Crystal; Space group; Method; Result
LaPoI; Pmmn; r2SCAN+rVV10; "zz component of the I electric-field-gradient tensor in its principal axis system -9.97 ×10²¹ V/m²; asymmetry parameter η of the I EFG tensor 0.24; unsigned quadrupole coupling constant (QCC) of I 166 MHz; highest ν_NQR(I) 49.2 MHz"
Ca2CdBiP; Cmc21; r2SCAN+rVV10; ΔE(VB1–VB2) 0.08 eV
La3In4Ga2; C2/m; r²SCAN; density of states at the Fermi energy 0.52 per eV per atom
Tl2YBiSe4; P2/m; r2SCAN+rVV10; "mean Bader basin volume V_Bader of Tl 30.5 Å^3; mean Bader basin volume V_Bader of Y 15.5 Å^3; mean Bader basin volume V_Bader of Bi 23.6 Å^3; mean Bader basin volume V_Bader of Se 33.1 Å^3"
Sc6C2NS2; C2/m; r²SCAN; density of states at the Fermi energy 0.27 per eV per atom
BaAgCuF6; P312; r²SCAN; μ_0M_s 0.16 T
CaIrGaSn; C2/m; r²SCAN; "unscreened free-electron (Drude) plasma energy 4.44 eV; minimum Drude plasma frequency over polarization directions 3.24 eV; position of the lowest plasmon resonance 14.10 eV; plasmonic quality factor −ε1/ε2 at 633 nm 0.23; total solar absorptance of an opaque surface 45 %; light transmittance τv of a 10 nm layer 35 %"
Ba3GaGe3; Imm2; r²SCAN; "unscreened free-electron (Drude) plasma energy 2.52 eV; minimum Drude plasma frequency over polarization directions 0.84 eV; position of the lowest plasmon resonance 10.80 eV; total solar absorptance of an opaque surface 58 %; light transmittance τv of a 10 nm layer 31 %; hyperbolic bandwidth 0.21 eV"